Computed values

YCuTe$_2$ (P3m1, No. 156), temperature: 300 / r2SCAN meta-GGA / κ$_{ph}$ ∥ c (300 K, BTE, r2SCAN) 3.10 W/m-K
Ba$_3$Sc$_4$O$_9$ (R-3m, No. 166) / HSE06 hybrid DFT / calculated band-gap energy 4.95 eV
CaCr(PO4)2 (C2/m) / r2SCAN+U / theoretical density 3.34 g/cm^3 / energy relative to the most stable decomposition products 13 meV per atom
TaCo2B2 (I4/mmm), (110) surface, no spin / r2SCAN meta-GGA / surface energy per unit area 3.40 J m⁻²
Sr$_3$Ni$_4$As$_4$ (C2/m, No. 12), spin-orbit: if heavy / r2SCAN meta-GGA / r2SCAN electron-phonon resistivity at 300 K in the lowest-resistivity direction, including any SOC correction 56.38 μΩ-cm / ρ$_{max}$/ρ$_{min}$ over directions (r2SCAN, SOC-corrected where applicable) 1.99 / ρ$_{ph}$(77 K) from Ziman's formula (r2SCAN, with any SOC correction) 15.41 μΩ-cm / temperature coefficient of the phonon-limited resistivity at 300 K (r2SCAN, with any spin-orbit correction) 0.349 % per K / r2SCAN Drude scattering time τ of electrons at 300 K, including any SOC correction 6.8 fs / ħω_p (r2SCAN, incl. any SOC correction) 3.01 eV
Ca$_3$WO$_6$ (P2$_1$/c, No. 14), (011) face / r2SCAN+rVV10 (remark: perhaps lowered by a distortion) / surface energy per unit area 1.27 J m⁻²
AlTi$_2$O$_5$ (Cmcm, No. 63), (011) face / r2SCAN meta-GGA / surface energy per unit area 0.98 J m⁻²
wolframite-type MgWO$_4$ / r2SCAN+rVV10 / theoretical density 6.98 g/cm^3 / energy relative to the most stable decomposition products -110 meV per atom / cohesive energy (E$_{coh}$) 6.28 eV atom⁻¹; vs measured: density = 6.89 g/cm³